Calculated properties

1. R-3 MgTiO3(01-12) covered by Cmcm NaAlF4(010), lattice match 2: r2SCAN+rVV10 with HSE06 band edges valence band offset (NaAlF4 relative to MgTiO3) -2.93 eV, conduction band offset (NaAlF4 relative to MgTiO3) 1.10 eV
2. Cmm2 V2MoO8(010) on I4/mmm Rb2HgO2(101): r2SCAN+rVV10 with HSE06 band edges valence band offset (V2MoO8 relative to Rb2HgO2) -1.15 eV, conduction band offset (V2MoO8 relative to Rb2HgO2) -2.59 eV
3. C2/m ZnV2O6(201) covered by P6_3/mmc MoTe2(0001): r2SCAN+rVV10 with HSE06 band edges valence band offset (MoTe2 relative to ZnV2O6) 2.87 eV, conduction band offset (MoTe2 relative to ZnV2O6) 0.492 eV
4. P4/n SrBr2(100) covered by P6_3mc CdBr2(0001) [4H polytype]: r2SCAN+rVV10 with HSE06 band edges valence band offset (CdBr2 relative to SrBr2) -1.27 eV, conduction band offset (CdBr2 relative to SrBr2) -2.89 eV
5. P-4m2 Si3Ge(112) [diamond structure (110)] covered by Fm-3m LiBr(100), lattice match 3: r2SCAN+rVV10 with HSE06 band edges valence band offset (LiBr relative to Si3Ge) -2.11 eV, conduction band offset (LiBr relative to Si3Ge) 3.19 eV
6. R-3 ZnSnF6(11-20) covered by Cmc2_1 Mg2PN3(100): r2SCAN+rVV10 with HSE06 band edges valence band offset (Mg2PN3 relative to ZnSnF6) 5.04 eV, conduction band offset (Mg2PN3 relative to ZnSnF6) 3.87 eV
7. Pnma MoO3(100) covered by P4_2/mnm TiO2(110): r2SCAN+rVV10 with HSE06 band edges valence band offset (TiO2 relative to MoO3) 1.47 eV, conduction band offset (TiO2 relative to MoO3) 1.64 eV
8. P6_3/mmc InGaO3(0001) covered by P6_3mc ZnO(0001)A: r2SCAN+rVV10 with HSE06 band edges valence band offset (ZnO relative to InGaO3) 0.672 eV, conduction band offset (ZnO relative to InGaO3) -0.104 eV
9. I41/amd BaCu2O2(100) on I41/amd SrCu2O2(100): r2SCAN+rVV10 with HSE06 band edges valence band offset (BaCu2O2 relative to SrCu2O2) 0.0803 eV, conduction band offset (BaCu2O2 relative to SrCu2O2) -0.429 eV
10. Pnma YCrO3(001) on Pnma LaCrO3(100): r2SCAN+rVV10 with HSE06 band edges valence band offset (YCrO3 relative to LaCrO3) 0.409 eV, conduction band offset (YCrO3 relative to LaCrO3) 0.435 eV
11. Fm-3m Be2C(111) covered by Fm-3m Mg2Si(111): r2SCAN+rVV10 with HSE06 band edges valence band offset (Mg2Si relative to Be2C) 0.00403 eV, conduction band offset (Mg2Si relative to Be2C) -1.37 eV
12. R-3m RbLaO2(10-14) covered by C2/c CaGa4O7(110): r2SCAN+rVV10 with HSE06 band edges valence band offset (CaGa4O7 relative to RbLaO2) -1.18 eV, conduction band offset (CaGa4O7 relative to RbLaO2) -1.44 eV
13. F-43m GaSb(110) covered by C2/c Lu2SiO5(10-1): r2SCAN+rVV10 with HSE06 band edges valence band offset (Lu2SiO5 relative to GaSb) -4.17 eV, conduction band offset (Lu2SiO5 relative to GaSb) 1.73 eV
14. Fm-3m SrSe(100) on Pmn21 Te2SO7(010): r2SCAN+rVV10 with HSE06 band edges valence band offset (SrSe relative to Te2SO7) 4.12 eV, conduction band offset (SrSe relative to Te2SO7) 2.23 eV
15. P-3m1 SrMg2As2(0001) covered by Fm-3m CdF2(111): r2SCAN+rVV10 with HSE06 band edges valence band offset (CdF2 relative to SrMg2As2) -4.54 eV, conduction band offset (CdF2 relative to SrMg2As2) -1.18 eV
16. R-3 NaBiO3(0001) covered by R-3m CdCl2(0001): r2SCAN+rVV10 with HSE06 band edges valence band offset (CdCl2 relative to NaBiO3) -1.74 eV, conduction band offset (CdCl2 relative to NaBiO3) 0.483 eV